According to GGA-PBEsol, ScY3S8 in P1, no. 1 has a formation energy of -1.76 eV per atom.

According to MACE-MPA-0 (machine-learned potential), ordered Mg0.25Hg0.75S0.5Se0.5 in R3m, no. 160 (at the lattice parameters of MgCd3S2Se2) has a lowest optical phonon at the zone centre (negative if imaginary) of 15.09 cm⁻¹.

According to PET-OMAD-S+D3(BJ) (machine-learned potential), HgF2 (mercuric fluoride) in Pnma, no. 62 (uniaxial [100] strain of +1%) has an energy relative to the unstrained cell of 0.248 meV/atom and a uniaxial stress, positive in tension of 0.618 GPa.

According to PET-OMat-S (machine-learned potential), Mn5Ge in Cmmm, no. 65 has a shear modulus (Hill average) of 79.58 GPa, a Young's modulus (Hill average) of 182.4 GPa, a Poisson's ratio (Hill average) of 0.146, a longitudinal speed of sound in a polycrystal of 4.831 km/s, a transverse speed of sound in a polycrystal of 3.109 km/s and an elastic Debye temperature of 448.0 K.

At the r²SCAN level, InAlN2 in R3m (+1.6% biaxial strain in the (10-10) plane, other dimensions held) shows a mean distance to the nearest neighbour of 1.966 Å, a shortest distance from N to its first shell of neighbours of 1.876 Å and a longest distance from N to its first shell of neighbours of 2.214 Å.

According to DD-RSH-CAM, MgZn2F6 in P-31m has a calculated band gap of 11.65 eV.

According to HSE03+SOC, InCrHf2 in P4/mmm, no. 123 has a lowest optical phonon at the zone centre (negative if imaginary) of 77.10 cm⁻¹.

According to GGA-PBEsol, Sr3As2 in P-3m1 has a formation energy of -1.10 eV per atom. Measurements on Sr3As2 (phase not stated) find a formation enthalpy of -1.278 eV/atom (298 K).